the RPA on formation and cohesion (on r2SCAN's orbitals) predicts that Li2SiSb (P4/mmm) has a ΔEf^RPA of -0.23 eV atom⁻¹ and a RPA cohesive energy of 2.74 eV atom⁻¹.

the RPA on formation and cohesion (on r2SCAN's orbitals) gives LiMg4InSi (P4/mmm) (remark: from fcc In) a ΔEf^RPA of -0.15 eV atom⁻¹.

the RPA on formation and cohesion (on r2SCAN's orbitals) gives NiAlSi (F-43m) a ΔEf^RPA of -0.44 eV atom⁻¹ and a RPA cohesive energy of 4.43 eV atom⁻¹.

the RPA on formation and cohesion (on r2SCAN's orbitals) gives ZnCu3S8 (R-3) a ΔEf^RPA of -0.25 eV atom⁻¹ and a RPA cohesive energy of 2.98 eV atom⁻¹.

the RPA on formation and cohesion (on r2SCAN's orbitals) predicts that TaGeSi (I4mm) has a ΔEf^RPA of -0.25 eV atom⁻¹ and a RPA cohesive energy of 5.72 eV atom⁻¹.